Calculated properties

compound	system	method	remark	result
the gas-phase oxidative addition CuCl + HCl → CuHCl2	-	transition-state theory with Eckart tunneling on CCSD(T)//ωB97X-D3(BJ)	the same calculation in ωB97M-V missed its lab check on rates; needs a change of spin, so may be far slower; may be far slower at low pressure; a path in another spin may be far faster; its basis overbinds saddles with such heavy atoms, so the barrier is probably too low	log10 k (k in cm³ molecule⁻¹ s⁻¹, 100 °C, triplet path, high-pressure limit) -46.8; log10 k (k in cm³ molecule⁻¹ s⁻¹, 200 °C, triplet path, high-pressure limit) -39.3; log10 k (k in cm³ molecule⁻¹ s⁻¹, 300 °C, triplet path, high-pressure limit) -34.3; log10 k (k in cm³ molecule⁻¹ s⁻¹, 400 °C, triplet path, high-pressure limit) -30.8
gas-phase oxidative addition Ru(C2H5)Cp(CO) + Si2H6 → Ru(C2H5)(SiH3)2Cp(CO)	-	transition-state theory with Eckart tunneling on PW6B95-D3(BJ)//ωB97X-D3(BJ)	the same calculation in ωB97M-V missed its lab check on rates; may be far slower at low pressure	log10 k at 100 °C (high-pressure limit, k in cm³ molecule⁻¹ s⁻¹) -20.7; log10 k at 200 °C (high-pressure limit, k in cm³ molecule⁻¹ s⁻¹) -19.4; log10 k at 300 °C (high-pressure limit, k in cm³ molecule⁻¹ s⁻¹) -18.6; log10 k at 400 °C (high-pressure limit, k in cm³ molecule⁻¹ s⁻¹) -18.0
gas-phase reaction Hf(CH3O)3Cp + cyclo[OSiH2OSiH2] → Hf(OSiH2OSiH2OCH3)(CH3O)2Cp	second reactant: a molecular model of a siloxane ring of two Si; surface modeled: silica	transition-state theory with Eckart tunneling on PBE0-D3(BJ)//ωB97X-D3(BJ)	not checked against measurements; in ωB97M-V at 300 °C it's limited by collisions, so only an upper bound; overstated, as the saddle lies below the reactants	log10 k at 100 °C (high-pressure limit, k in cm³ molecule⁻¹ s⁻¹) -9.6; log10 k at 200 °C (high-pressure limit, k in cm³ molecule⁻¹ s⁻¹) -9.5; log10 k at 300 °C (high-pressure limit, k in cm³ molecule⁻¹ s⁻¹) -9.5; log10 k at 400 °C (high-pressure limit, k in cm³ molecule⁻¹ s⁻¹) -9.5
gas-phase reaction Ru(C2H5)Cp(CO)2 + Si(NH2)4 → Ru(NH2)Cp(CO)2 + Si(NH2)3(CH2CH3)	second reactant: a molecular model of an amino group; surface modeled: silicon nitride	transition-state theory with Eckart tunneling on PBE0-D3(BJ)//ωB97X-D3(BJ)	not checked against measurements; another of the model's groups binds in the highest saddle, which may lie too low; part of the path wasn't followed, so the barrier may be higher	log10 k at 100 °C (high-pressure limit, k in cm³ molecule⁻¹ s⁻¹) -46.6; log10 k at 200 °C (high-pressure limit, k in cm³ molecule⁻¹ s⁻¹) -40.4; log10 k at 300 °C (high-pressure limit, k in cm³ molecule⁻¹ s⁻¹) -36.3; log10 k at 400 °C (high-pressure limit, k in cm³ molecule⁻¹ s⁻¹) -33.5
the gas-phase protolysis SiH2I2 + N2H4 → SiHI2NHNH2 + H2	-	transition-state theory with Eckart tunneling on PBE0-D3(BJ)//ωB97X-D3(BJ)	the same calculation in ωB97M-V missed its lab check on rates	log10 k at 100 °C (high-pressure limit, k in cm³ molecule⁻¹ s⁻¹) -29.4; log10 k at 200 °C (high-pressure limit, k in cm³ molecule⁻¹ s⁻¹) -26.4; log10 k at 300 °C (high-pressure limit, k in cm³ molecule⁻¹ s⁻¹) -24.4; log10 k at 400 °C (high-pressure limit, k in cm³ molecule⁻¹ s⁻¹) -22.8
homogeneous gas-phase protolytic reaction between TiCl₄ and H₂O₂ producing Ti(OOH)Cl₃ and HCl	-	transition-state theory with Eckart tunneling on ωB97M-V//ωB97X-D3(BJ)	this method missed its lab check on rates	log10 k at 100 °C (high-pressure limit, k in cm³ molecule⁻¹ s⁻¹) -18.3; log10 k at 200 °C (high-pressure limit, k in cm³ molecule⁻¹ s⁻¹) -17.4; log10 k at 300 °C (high-pressure limit, k in cm³ molecule⁻¹ s⁻¹) -16.8; log10 k at 400 °C (high-pressure limit, k in cm³ molecule⁻¹ s⁻¹) -16.3
the gas-phase protolysis RuF5 + N2H4 → Ru(NH2NH)F4 + HF	-	transition-state theory with Eckart tunneling on ωB97M-V//ωB97X-D3(BJ)	this method missed its lab check on rates; in ωB97M-V at 300 °C it's limited by collisions, so only an upper bound; needs a change of spin, so may be far slower; overstated, as the saddle lies below the reactants	log10 of the high-pressure-limit rate constant (cm³ molecule⁻¹ s⁻¹) at 100 °C on the quartet surface -9.4; log10 of the high-pressure-limit rate constant (cm³ molecule⁻¹ s⁻¹) at 200 °C on the quartet surface -9.3; log10 of the high-pressure-limit rate constant (cm³ molecule⁻¹ s⁻¹) at 300 °C on the quartet surface -9.3; log10 of the high-pressure-limit rate constant (cm³ molecule⁻¹ s⁻¹) at 400 °C on the quartet surface -9.2
reaction of NbF₅ with Si₂Cl₆ to form Nb(SiCl₃)F₄ and SiCl₃F in the gas phase	-	transition-state theory with Eckart tunneling on PW6B95-D3(BJ)//ωB97X-D3(BJ)	not checked against measurements	log10 k at 100 °C (high-pressure limit, k in cm³ molecule⁻¹ s⁻¹) -31.4; log10 k at 200 °C (high-pressure limit, k in cm³ molecule⁻¹ s⁻¹) -28.0; log10 k at 300 °C (high-pressure limit, k in cm³ molecule⁻¹ s⁻¹) -25.7; log10 k at 400 °C (high-pressure limit, k in cm³ molecule⁻¹ s⁻¹) -24.1
the gas-phase addition MoO2Cl2 + SiH4 → MoH(O)(SiH3O)Cl2	-	transition-state theory with Eckart tunneling on PBE0-D3(BJ)//ωB97X-D3(BJ)	not checked against measurements; may be far slower at low pressure	log10 k at 100 °C (high-pressure limit, k in cm³ molecule⁻¹ s⁻¹) -24.4; log10 k at 200 °C (high-pressure limit, k in cm³ molecule⁻¹ s⁻¹) -22.1; log10 k at 300 °C (high-pressure limit, k in cm³ molecule⁻¹ s⁻¹) -20.5; log10 k at 400 °C (high-pressure limit, k in cm³ molecule⁻¹ s⁻¹) -19.4
gas-phase reaction SiCl3(CH2CH2CH3) + SiH3NHSiH3 → SiCl2(N(SiH3)2)(CH2CH2CH3) + HCl	second reactant: a molecular model of an imide bridge; surface modeled: silicon nitride	transition-state theory with Eckart tunneling on PW6B95-D3(BJ)//ωB97X-D3(BJ)	not checked against measurements; part of the path wasn't followed, so the barrier may be higher	log10 k at 100 °C (high-pressure limit, k in cm³ molecule⁻¹ s⁻¹) -26.9; log10 k at 200 °C (high-pressure limit, k in cm³ molecule⁻¹ s⁻¹) -24.7; log10 k at 300 °C (high-pressure limit, k in cm³ molecule⁻¹ s⁻¹) -23.2; log10 k at 400 °C (high-pressure limit, k in cm³ molecule⁻¹ s⁻¹) -22.1
vapor-phase conversion of AlH(CH₃)₂ and SiH₂I₂ into AlH(CH₃)I and SiH₂ICH₃ by exchange of ligands	-	transition-state theory with Eckart tunneling on PBE0-D3(BJ)//ωB97X-D3(BJ)	not checked against measurements	log10 k at 100 °C (high-pressure limit, k in cm³ molecule⁻¹ s⁻¹) -24.5; log10 k at 200 °C (high-pressure limit, k in cm³ molecule⁻¹ s⁻¹) -22.6; log10 k at 300 °C (high-pressure limit, k in cm³ molecule⁻¹ s⁻¹) -21.3; log10 k at 400 °C (high-pressure limit, k in cm³ molecule⁻¹ s⁻¹) -20.3
homogeneous gas-phase protolytic reaction between BBr₃ and CH₃OH producing BBr₂OCH₃ and HBr	-	transition-state theory with Eckart tunneling on CCSD(T)//ωB97X-D3(BJ)	the same calculation in ωB97M-V missed its lab check on rates; its basis overbinds saddles with such heavy atoms, so the barrier is probably too low	log10 k at 100 °C (high-pressure limit, k in cm³ molecule⁻¹ s⁻¹) -15.9; log10 k at 200 °C (high-pressure limit, k in cm³ molecule⁻¹ s⁻¹) -15.6; log10 k at 300 °C (high-pressure limit, k in cm³ molecule⁻¹ s⁻¹) -15.3; log10 k at 400 °C (high-pressure limit, k in cm³ molecule⁻¹ s⁻¹) -15.1
gas-phase reaction C6H5NH2 + cyclo[OSiH2OSiH2OSiH2OSiH2] → C6H5NHSiH2OSiH2OSiH2OSiH2OH	second reactant: a molecular model of a siloxane ring of four Si; surface modeled: silica	transition-state theory with Eckart tunneling on r²SCAN-D4//ωB97X-D3(BJ)	not checked against measurements	log10 k at 100 °C (high-pressure limit, k in cm³ molecule⁻¹ s⁻¹) -33.5; log10 k at 200 °C (high-pressure limit, k in cm³ molecule⁻¹ s⁻¹) -29.8; log10 k at 300 °C (high-pressure limit, k in cm³ molecule⁻¹ s⁻¹) -27.4; log10 k at 400 °C (high-pressure limit, k in cm³ molecule⁻¹ s⁻¹) -25.6
homogeneous gas reaction Si(CH₃)₄ + OH → Si(CH₂)(CH₃)₃ + H₂O (abstraction route)	-	transition-state theory with Eckart tunneling on r²SCAN-D4//ωB97X-D3(BJ)	-	log10 k at 100 °C (high-pressure limit, k in cm³ molecule⁻¹ s⁻¹) -9.3; log10 k at 200 °C (high-pressure limit, k in cm³ molecule⁻¹ s⁻¹) -9.5; log10 k at 300 °C (high-pressure limit, k in cm³ molecule⁻¹ s⁻¹) -9.7; log10 k at 400 °C (high-pressure limit, k in cm³ molecule⁻¹ s⁻¹) -10.0
gas-phase protolysis CoCp2 + CH3OH → Co(CH3O)Cp + CpH	-	transition-state theory with Eckart tunneling on ωB97M-V//ωB97X-D3(BJ)	this method missed its lab check on rates; needs a change of spin, so may be far slower	log10 of the high-pressure-limit rate constant (cm³ molecule⁻¹ s⁻¹) at 100 °C on the quartet surface -23.0; log10 of the high-pressure-limit rate constant (cm³ molecule⁻¹ s⁻¹) at 200 °C on the quartet surface -20.9; log10 of the high-pressure-limit rate constant (cm³ molecule⁻¹ s⁻¹) at 300 °C on the quartet surface -19.5; log10 of the high-pressure-limit rate constant (cm³ molecule⁻¹ s⁻¹) at 400 °C on the quartet surface -18.5
gas-phase reaction WCl5 + SiF(OSiH3)3 → WCl4F + SiCl(OSiH3)3	second reactant: a molecular model of a fluoride; surface modeled: silica	transition-state theory with Eckart tunneling on ωB97M-V//ωB97X-D3(BJ)	not checked against measurements; strong spin-orbit coupling is left out	log10 k at 100 °C (high-pressure limit, k in cm³ molecule⁻¹ s⁻¹) -25.8; log10 k at 200 °C (high-pressure limit, k in cm³ molecule⁻¹ s⁻¹) -23.7; log10 k at 300 °C (high-pressure limit, k in cm³ molecule⁻¹ s⁻¹) -22.4; log10 k at 400 °C (high-pressure limit, k in cm³ molecule⁻¹ s⁻¹) -21.4
gas-phase reaction NH3 + Si(OCH3)(OSiH3)3 → CH3OH + Si(NH2)(OSiH3)3	second reactant: a molecular model of a methoxy group; surface modeled: silica	transition-state theory with Eckart tunneling on PBE0-D3(BJ)//ωB97X-D3(BJ)	not checked against measurements	log10 k at 100 °C (high-pressure limit, k in cm³ molecule⁻¹ s⁻¹) -33.1; log10 k at 200 °C (high-pressure limit, k in cm³ molecule⁻¹ s⁻¹) -29.3; log10 k at 300 °C (high-pressure limit, k in cm³ molecule⁻¹ s⁻¹) -26.7; log10 k at 400 °C (high-pressure limit, k in cm³ molecule⁻¹ s⁻¹) -24.9
the gas-phase silylation Ti(N(CH3)2)3Cp + SiH4 → Ti(N(CH3)2)3(SiH3) + CpH	-	transition-state theory with Eckart tunneling on PBE0-D3(BJ)//ωB97X-D3(BJ)	not checked against measurements	log10 k at 100 °C (high-pressure limit, k in cm³ molecule⁻¹ s⁻¹) -43.4; log10 k at 200 °C (high-pressure limit, k in cm³ molecule⁻¹ s⁻¹) -37.2; log10 k at 300 °C (high-pressure limit, k in cm³ molecule⁻¹ s⁻¹) -33.0; log10 k at 400 °C (high-pressure limit, k in cm³ molecule⁻¹ s⁻¹) -30.1
vapor-phase conversion of CrO₂Cl₂ and AlH₃ into CrH(O)₂Cl and AlH₂Cl by exchange of ligands	-	transition-state theory with Eckart tunneling on PBE0-D3(BJ)//ωB97X-D3(BJ)	not checked against measurements; overstated, as the saddle lies below the reactants; the pair may be trapped as a complex	log10 k at 100 °C (high-pressure limit, k in cm³ molecule⁻¹ s⁻¹) -10.7; log10 k at 200 °C (high-pressure limit, k in cm³ molecule⁻¹ s⁻¹) -11.2; log10 k at 300 °C (high-pressure limit, k in cm³ molecule⁻¹ s⁻¹) -11.4; log10 k at 400 °C (high-pressure limit, k in cm³ molecule⁻¹ s⁻¹) -11.6
gas-phase reaction Hf(CH3O)3Cp + Si(NH2)4 → Hf(CH3O)3(NH2) + Si(NH2)3(cyclo[CHCHCHCHCH])	second reactant: a molecular model of an amino group; surface modeled: silicon nitride	transition-state theory with Eckart tunneling on PW6B95-D3(BJ)//ωB97X-D3(BJ)	not checked against measurements; another of the model's groups binds in the highest saddle, which may lie too low	log10 k at 100 °C (high-pressure limit, k in cm³ molecule⁻¹ s⁻¹) -29.7; log10 k at 200 °C (high-pressure limit, k in cm³ molecule⁻¹ s⁻¹) -27.0; log10 k at 300 °C (high-pressure limit, k in cm³ molecule⁻¹ s⁻¹) -25.2; log10 k at 400 °C (high-pressure limit, k in cm³ molecule⁻¹ s⁻¹) -23.9
addition reaction MoO₂F₂ + SiH₄ → MoH(O)(SiH₃O)F₂ in the gas phase	-	transition-state theory with Eckart tunneling on CCSD(T)//ωB97X-D3(BJ)	not checked against measurements; may be far slower at low pressure; its basis overbinds saddles with such heavy atoms, so the barrier is probably too low	log10 k at 100 °C (high-pressure limit, k in cm³ molecule⁻¹ s⁻¹) -24.6; log10 k at 200 °C (high-pressure limit, k in cm³ molecule⁻¹ s⁻¹) -22.2; log10 k at 300 °C (high-pressure limit, k in cm³ molecule⁻¹ s⁻¹) -20.6; log10 k at 400 °C (high-pressure limit, k in cm³ molecule⁻¹ s⁻¹) -19.4
vapor-phase conversion of PtCl₂(CO)₂ and SiH(CH₃)₃ into PtHCl(CO)₂ and SiCl(CH₃)₃ by exchange of ligands	-	transition-state theory with Eckart tunneling on r²SCAN-D4//ωB97X-D3(BJ)	not checked against measurements; a far lower saddle may exist	log10 k at 100 °C (high-pressure limit, k in cm³ molecule⁻¹ s⁻¹) -27.5; log10 k at 200 °C (high-pressure limit, k in cm³ molecule⁻¹ s⁻¹) -24.8; log10 k at 300 °C (high-pressure limit, k in cm³ molecule⁻¹ s⁻¹) -23.0; log10 k at 400 °C (high-pressure limit, k in cm³ molecule⁻¹ s⁻¹) -21.8
addition reaction MoO₂Cl₂ + N₂H₄ → MoO(NH₂NH)(OH)Cl₂ in the gas phase	-	transition-state theory with Eckart tunneling on r²SCAN-D4//ωB97X-D3(BJ)	not checked against measurements; may be far slower at low pressure	log10 k at 100 °C (high-pressure limit, k in cm³ molecule⁻¹ s⁻¹) -20.7; log10 k at 200 °C (high-pressure limit, k in cm³ molecule⁻¹ s⁻¹) -19.6; log10 k at 300 °C (high-pressure limit, k in cm³ molecule⁻¹ s⁻¹) -18.8; log10 k at 400 °C (high-pressure limit, k in cm³ molecule⁻¹ s⁻¹) -18.2
homogeneous gas-phase protolytic reaction between MoO₂Cl₂ and H₂O₂ producing MoO₂(OOH)Cl and HCl	-	transition-state theory with Eckart tunneling on ωB97M-V//ωB97X-D3(BJ)	this method missed its lab check on rates	log10 k at 100 °C (high-pressure limit, k in cm³ molecule⁻¹ s⁻¹) -21.0; log10 k at 200 °C (high-pressure limit, k in cm³ molecule⁻¹ s⁻¹) -19.6; log10 k at 300 °C (high-pressure limit, k in cm³ molecule⁻¹ s⁻¹) -18.7; log10 k at 400 °C (high-pressure limit, k in cm³ molecule⁻¹ s⁻¹) -18.0